Calculated properties

Within LDA, Rb2ReI6 (111) [Fm-3m, cubic] (13.0 Å film) (remark: not the ground state) is found to have a largest atomic spin magnetic moment of 1.934 μ_B.
Na replacing Pd (NaPd) in CsCl-type MnPd (1 in 16) was studied in r2SCAN+rVV10 (remark: doubtful: the result may have an error that comes from the set-up or the analysis), where its largest atomic spin magnetic moment equals 4.266 μ_B.
A neutral Mn vacancy in MnVSe3 [Pm] (30-atom cell) was studied in HSE06, where its largest atomic spin magnetic moment equals 4.026 μ_B.
Within SCAN+rVV10, W replacing In (WIn) in thortveitite-type In2Si2O7 (1 in 6) (remark: doubtful: differences from other cells or methods may come from unequal k-meshes, smearings or other settings) is found to have a largest atomic spin magnetic moment of 2.214 μ_B.